DFT-r2SCAN predicts that BaPd3AsP in Cmcm has an EFG tensor eigenvalue V_zz for Ba of -1.16 ×10²¹ V/m², an asymmetry parameter η of the Ba EFG tensor of 0.18, a modulus of the barium nuclear quadrupole coupling e²Qq/h of 6.63 MHz, a frequency of the uppermost Ba NQR line of 3.33 MHz, an EFG tensor eigenvalue V_zz for As of -17.5 ×10²¹ V/m² and an asymmetry parameter η of the As EFG tensor of 0.56.
r²SCAN+rVV10 gives BaAgAuGeS4 in C2 an EFG tensor eigenvalue V_zz for Ag of -16.5 ×10²¹ V/m², an asymmetry parameter η of the Ag EFG tensor of 0.14, an EFG tensor eigenvalue V_zz for Ba of 6.78 ×10²¹ V/m², an asymmetry parameter η of the Ba EFG tensor of 0.38, a modulus of the barium nuclear quadrupole coupling e²Qq/h of 38.7 MHz and a frequency of the uppermost Ba NQR line of 19.8 MHz.
r²SCAN+rVV10 predicts that CsKBe2Cl6 in C2/c has an EFG tensor eigenvalue V_zz for Cs of -1.23 ×10²¹ V/m², an asymmetry parameter η of the Cs EFG tensor of 0.57, a modulus of the cesium nuclear quadrupole coupling e²Qq/h of 0.102 MHz, a frequency of the uppermost Cs NQR line of 0.021 MHz, an EFG tensor eigenvalue V_zz for K of 0.48 ×10²¹ V/m² and an asymmetry parameter η of the K EFG tensor of 0.42.
DFT-r2SCAN gives Mn4GaAl5 in C2/m an EFG tensor eigenvalue V_zz for Ga of 11.3 ×10²¹ V/m², an asymmetry parameter η of the Ga EFG tensor of 0.02, a modulus of the gallium nuclear quadrupole coupling e²Qq/h of 46.8 MHz and a frequency of the uppermost Ga NQR line of 23.4 MHz.
DFT-r2SCAN predicts that Pd4Cu4Zn in I4/mmm has an EFG tensor eigenvalue V_zz for Pd of -1.92 ×10²¹ V/m², an asymmetry parameter η of the Pd EFG tensor of 0.80, a modulus of the palladium nuclear quadrupole coupling e²Qq/h of 30.7 MHz, a frequency of the uppermost Pd NQR line of 8.40 MHz, an EFG tensor eigenvalue V_zz for Cu of 2.20 ×10²¹ V/m² and an asymmetry parameter η of the Cu EFG tensor of 0.50.
DFT-r2SCAN predicts that CaPd8Cu4 in I4/mmm has an EFG tensor eigenvalue V_zz for Ca of -0.30 ×10²¹ V/m², an asymmetry parameter η of the Ca EFG tensor of 0.00, a modulus of the calcium nuclear quadrupole coupling e²Qq/h of 0.300 MHz, a frequency of the uppermost Ca NQR line of 0.064 MHz, an EFG tensor eigenvalue V_zz for Cu of 1.72 ×10²¹ V/m² and an asymmetry parameter η of the Cu EFG tensor of 0.33.
r²SCAN+rVV10 predicts that LiMn3Se2S4 in P-3m1 has an EFG tensor eigenvalue V_zz for Li of 0.01 ×10²¹ V/m², an EFG tensor eigenvalue V_zz for Se of -3.12 ×10²¹ V/m² and an asymmetry parameter η of the Se EFG tensor of 0.00.
DFT-r2SCAN gives BaAl4O7 in C2/c an EFG tensor eigenvalue V_zz for Ba of 12.5 ×10²¹ V/m², an asymmetry parameter η of the Ba EFG tensor of 0.15, a modulus of the barium nuclear quadrupole coupling e²Qq/h of 71.6 MHz and a frequency of the uppermost Ba NQR line of 35.9 MHz.
DFT-r2SCAN predicts that RhSbO4 in Imma has an EFG tensor eigenvalue V_zz for Rh of 3.41 ×10²¹ V/m², an asymmetry parameter η of the Rh EFG tensor of 0.07, an EFG tensor eigenvalue V_zz for Sb of -16.8 ×10²¹ V/m², an asymmetry parameter η of the Sb EFG tensor of 0.61, a modulus of the antimony nuclear quadrupole coupling e²Qq/h of 221 MHz and a frequency of the uppermost Sb NQR line of 62.2 MHz.
r²SCAN+rVV10 predicts that Tl2ScGaCl6 in R-3 has an EFG tensor eigenvalue V_zz for Tl of 4.43 ×10²¹ V/m², an asymmetry parameter η of the Tl EFG tensor of 0.00, an EFG tensor eigenvalue V_zz for Sc of 0.22 ×10²¹ V/m², an asymmetry parameter η of the Sc EFG tensor of 0.00, a modulus of the scandium nuclear quadrupole coupling e²Qq/h of 1.17 MHz and a frequency of the uppermost Sc NQR line of 0.251 MHz.
DFT-r2SCAN predicts that CaAg5Zn7 in Imm2 has an EFG tensor eigenvalue V_zz for Ca of -0.55 ×10²¹ V/m², an asymmetry parameter η of the Ca EFG tensor of 0.10, a modulus of the calcium nuclear quadrupole coupling e²Qq/h of 0.541 MHz and a frequency of the uppermost Ca NQR line of 0.116 MHz.
r²SCAN+rVV10 gives Rb2NaYBr6 in P21/c an EFG tensor eigenvalue V_zz for Rb of -1.19 ×10²¹ V/m², an asymmetry parameter η of the Rb EFG tensor of 0.87, a modulus of the rubidium nuclear quadrupole coupling e²Qq/h of 3.83 MHz, a frequency of the uppermost Rb NQR line of 2.14 MHz, an EFG tensor eigenvalue V_zz for Na of 0.107 ×10²¹ V/m² and an asymmetry parameter η of the Na EFG tensor of 0.93.
DFT-r2SCAN predicts that ZrIrIn in Pnma has an EFG tensor eigenvalue V_zz for Zr of 4.67 ×10²¹ V/m², an asymmetry parameter η of the Zr EFG tensor of 0.42, a modulus of the zirconium nuclear quadrupole coupling e²Qq/h of 19.9 MHz, a frequency of the uppermost Zr NQR line of 5.78 MHz, an EFG tensor eigenvalue V_zz for In of -9.06 ×10²¹ V/m² and an asymmetry parameter η of the In EFG tensor of 0.96.
DFT-r2SCAN gives Sr4AuN in I41/a an EFG tensor eigenvalue V_zz for Sr of -13.0 ×10²¹ V/m², an asymmetry parameter η of the Sr EFG tensor of 0.42, a modulus of the strontium nuclear quadrupole coupling e²Qq/h of 96.1 MHz, a frequency of the uppermost Sr NQR line of 15.8 MHz, an EFG tensor eigenvalue V_zz for N of 1.59 ×10²¹ V/m² and an asymmetry parameter η of the N EFG tensor of 0.00.
DFT-r2SCAN gives Ba2ScHO3 in P4/nmm an EFG tensor eigenvalue V_zz for Sc of 4.52 ×10²¹ V/m², an asymmetry parameter η of the Sc EFG tensor of 0.00, a modulus of the scandium nuclear quadrupole coupling e²Qq/h of 24.1 MHz, a frequency of the uppermost Sc NQR line of 5.16 MHz, an EFG tensor eigenvalue V_zz for H of 0.049 ×10²¹ V/m² and an asymmetry parameter η of the H EFG tensor of 0.00.
DFT-r2SCAN gives YMg14Cu in Amm2 an EFG tensor eigenvalue V_zz for Y of 3.51 ×10²¹ V/m², an asymmetry parameter η of the Y EFG tensor of 0.31, an EFG tensor eigenvalue V_zz for Cu of -2.07 ×10²¹ V/m², an asymmetry parameter η of the Cu EFG tensor of 0.09, a modulus of the copper nuclear quadrupole coupling e²Qq/h of 11.0 MHz and a frequency of the uppermost Cu NQR line of 5.51 MHz.
r²SCAN+rVV10 predicts that Ag2PSe5 in P1 has an EFG tensor eigenvalue V_zz for P of -8.07 ×10²¹ V/m² and an asymmetry parameter η of the P EFG tensor of 0.47.
DFT-r2SCAN gives Rh2ZrAl in P4/mmm an EFG tensor eigenvalue V_zz for Rh of -1.74 ×10²¹ V/m², an asymmetry parameter η of the Rh EFG tensor of 0.00, an EFG tensor eigenvalue V_zz for Zr of -3.64 ×10²¹ V/m², an asymmetry parameter η of the Zr EFG tensor of 0.00, a modulus of the zirconium nuclear quadrupole coupling e²Qq/h of 15.5 MHz and a frequency of the uppermost Zr NQR line of 4.65 MHz.
DFT-r2SCAN gives CuFe2InSe4 in I-42m an EFG tensor eigenvalue V_zz for In of -1.08 ×10²¹ V/m², an asymmetry parameter η of the In EFG tensor of 0.00, a modulus of the indium nuclear quadrupole coupling e²Qq/h of 20.1 MHz, a frequency of the uppermost In NQR line of 3.36 MHz, an EFG tensor eigenvalue V_zz for Se of 11.8 ×10²¹ V/m² and an asymmetry parameter η of the Se EFG tensor of 0.29.
DFT-r2SCAN predicts that Sr6Ag3Zn in P21/m has an EFG tensor eigenvalue V_zz for Zn of -0.84 ×10²¹ V/m², an asymmetry parameter η of the Zn EFG tensor of 0.27, a modulus of the zinc nuclear quadrupole coupling e²Qq/h of 2.49 MHz and a frequency of the uppermost Zn NQR line of 0.736 MHz.
DFT-r2SCAN predicts that Y2MnAl3 in P63/mmc has an EFG tensor eigenvalue V_zz for Al of -1.62 ×10²¹ V/m², an asymmetry parameter η of the Al EFG tensor of 0.45, a modulus of the aluminum nuclear quadrupole coupling e²Qq/h of 5.75 MHz and a frequency of the uppermost Al NQR line of 1.66 MHz.
r²SCAN+rVV10 predicts that CsTlSnSe2 in C2/m has an EFG tensor eigenvalue V_zz for Cs of -8.47 ×10²¹ V/m², an asymmetry parameter η of the Cs EFG tensor of 0.24, a modulus of the cesium nuclear quadrupole coupling e²Qq/h of 0.702 MHz, a frequency of the uppermost Cs NQR line of 0.150 MHz, an EFG tensor eigenvalue V_zz for Tl of 15.5 ×10²¹ V/m² and an asymmetry parameter η of the Tl EFG tensor of 0.94.
DFT-r2SCAN predicts that Ta4CTe5 in C2/m has an EFG tensor eigenvalue V_zz for C of -1.88 ×10²¹ V/m² and an asymmetry parameter η of the C EFG tensor of 0.16.
r²SCAN+rVV10 gives ZnInAsTe in R3m an EFG tensor eigenvalue V_zz for Te of 9.71 ×10²¹ V/m² and an asymmetry parameter η of the Te EFG tensor of 0.00.